Simulation summary

Crystal, System, Functional, Remark, Result
O2 adsorbed on α-cristobalite SiO2(101) with 4.9 OCH3 per nm², "coverage 0.61 per nm², reacted: O2H (with H from the surface, on C)", ωB97M-V//r2SCAN+rVV10, not checked against measurements; other products may be lower, "reaction energy for chemisorption from the gas, with reaction at the surface (negative = exothermic) -1.40 eV"
gas-phase ligand exchange InCl3 + Si(CH3)3(N(CH3)2) → In(N(CH3)2)Cl2 + SiCl(CH3)3, -, ωB97M-V//ωB97X-D3(BJ), not checked against measurements, ΔrH(298 K) 31.5 kJ mol⁻¹; Gibbs free energy of the products relative to the reactants at 100 °C and 1 bar 31.1 kJ mol⁻¹; Gibbs free energy of the products relative to the reactants at 200 °C and 1 bar 31.1 kJ mol⁻¹; Gibbs free energy of the products relative to the reactants at 300 °C and 1 bar 31.1 kJ mol⁻¹; Gibbs free energy of the products relative to the reactants at 400 °C and 1 bar 31.1 kJ mol⁻¹
single Fe atom adsorbed at a close-packed step of Cu(100), -, transition-state theory on PBEsol with r2SCAN+rVV10's prefactor, the same calculation in r2SCAN+rVV10 missed its lab check on barriers, single-path hop rate of a step-attached adatom along the step foot at 25 °C 470000 s⁻¹; single-path hop rate of a step-attached adatom along the step foot at 100 °C 1.1e+07 s⁻¹; single-path hop rate of a step-attached adatom along the step foot at 250 °C 3.8e+08 s⁻¹; single-path hop rate of a step-attached adatom along the step foot at 400 °C 2.8e+09 s⁻¹
amorphous ternary oxide containing gallium and zinc in a mole ratio of 2 to 1, "O atom (bonded to 2 Ga and 1 Zn; 3.34 Å from the defect) at an O vacancy (charge +2; the missing O was bonded to 3 Ga and 1 Zn; nearest metals Ga at 2.4 Å, Ga at 2.4 Å, Ga at 2.5 Å, Zn at 2.7 Å and Zn at 3.0 Å)", DFT-r2SCAN, such values missed their lab check; a learned potential made the glass; includes a lasting rearrangement of the glass, NQCC C_Q for ¹⁷O 5.26 MHz; ηQ 0.82